- PbLi2Rb2O4 [C2/m]: DFT-HSE06 theoretical band gap E_g 3.0 eV
- NaHSe2 [P1]: DFT-HSE06 theoretical band gap E_g 2.1 eV
- RhCeGe [Pnma]: DFT-r2SCAN theoretical band gap E_g 0.0 eV
- NpCeLi2S4 [P2/m]: DFT-HSE06 theoretical band gap E_g 1.4 eV
- HfZnCa2S5 [Cmc21]: DFT-HSE06 theoretical band gap E_g 2.0 eV
- SnAuSb2 [Cmmm]: r²SCAN+rVV10 theoretical band gap E_g 0.0 eV
- C10H6CuN6O8 [P-1]: DFT-HSE06 theoretical band gap E_g 3.7 eV
- V2NaK3O7 [C2/m]: DFT-HSE06 theoretical band gap E_g 5.0 eV
- Zr2S [Pnnm]: DFT-HSE06 theoretical band gap E_g 0.0 eV
- C8H6ClI [P1]: DFT-HSE06 theoretical band gap E_g 3.6 eV
- CuNi2Mn [I-4m2]: DFT-r2SCAN theoretical band gap E_g 0.0 eV
- Sr2AuN [R-3m]: DFT-HSE06 theoretical band gap E_g 1.2 eV
- NiCO4 [P21]: DFT-HSE06 theoretical band gap E_g 3.5 eV
- GaY5Se5 [C2/m]: DFT-HSE06 theoretical band gap E_g 0.0 eV
- Pu2HCl8 [P-1]: DFT-HSE06 theoretical band gap E_g 0.3 eV
- HfZrO [P3m1]: DFT-HSE06 theoretical band gap E_g 0.0 eV
- Hf2Na5F13 [C2/m]: DFT-r2SCAN theoretical band gap E_g 7.6 eV
- NpNaN2 [C2/m]: DFT-HSE06 theoretical band gap E_g 2.9 eV
- AlZn2CuSe4 [I-42m]: DFT-HSE06 theoretical band gap E_g 2.2 eV
- MgPdSi [P21/c]: DFT-HSE06 theoretical band gap E_g 0.0 eV
- GaYPbCl6 [P42nm]: DFT-HSE06 theoretical band gap E_g 4.0 eV
- CoCaSi3 [I4mm]: DFT-r2SCAN theoretical band gap E_g 0.0 eV
- Li2MnPoO6 [Pnn2]: DFT-HSE06 theoretical band gap E_g 2.8 eV
- CoAc2TlO6 [P4mm]: DFT-HSE06 theoretical band gap E_g 2.5 eV
- Zn4Si2O7(OH)2·H2O [Imm2]: DFT-HSE06 theoretical band gap E_g 5.2 eV
- VF2 [P42/mnm]: DFT-HSE06 theoretical band gap E_g 3.6 eV
- LiEuS2O8 [P-4n2]: DFT-HSE06 theoretical band gap E_g 2.8 eV
- U3YK4S8 [R-3m]: DFT-HSE06 theoretical band gap E_g 0.3 eV
- K3LaEr2Se6 [C2/m]: DFT-HSE06 (remark: 4f levels left out) theoretical band gap E_g 2.8 eV
- OsCuF6 [P-31c]: r²SCAN+U theoretical band gap E_g 0.5 eV
- half-Heusler SnInLi: DFT-HSE06 theoretical band gap E_g 0.0 eV
- BaK3I4 [P63/mmc]: DFT-HSE06 theoretical band gap E_g 0.4 eV